Crystal & System & Method & Remark & Result \\
\hline
gaseous GeMeI & name: iodo(methyl)germanium & PBE0-D3(BJ)//ωB97X-D3(BJ) & not checked against measurements & VIE 8.56 eV; adiabatic ionization energy 8.32 eV; electron affinity (adiabatic) 1.31 eV \\
bare alpha-Al$_{2}$O$_{3}$ (0001) & surface Al atom (bonded to 3 O, and to Cl of the adsorbate; 0.3 Å above the adsorbate-free surface's top heavy atom) beside reacted SiCl4 (split into Cl3Si (on Al and O) and Cl (on Al)), adsorbate coverage of 0.73 per nm² & r²SCAN ΔSCF on r²SCAN+rVV10 geometries & its lab check passed, but had no case like this; other products may be lower & Al 2p3/2 BE shift from the substrate signal 0.23 eV; initial-state contribution to the substrate-referenced aluminum 2p3/2 binding-energy shift -0.08 eV; core-hole screening contribution to the Al 2p3/2 BE shift relative to the substrate signal 0.31 eV \\
the reaction CH2C(O)CHCCHCH* + O* → CH2C(O)CHCCHC* + OH* on Rh(111) & - & RPBE//rev-vdW-DF2 & not checked against measurements & energy change of the surface reaction, each species adsorbed on its own 0.37 eV \\
surface decomposition of SiHI$_{2}$* to SiI$_{2}$* + H* on the Si termination of tetragonal-phase MoSi$_{2}$(112) & - & harmonic transition-state theory on rev-vdW-DF2 & this method missed its lab check on barriers & log10 of the forward rate constant in s⁻¹ at 200 °C 7.3; log10 of the forward rate constant in s⁻¹ at 300 °C 8.1; log10 of the forward rate constant in s⁻¹ at 400 °C 8.8 \\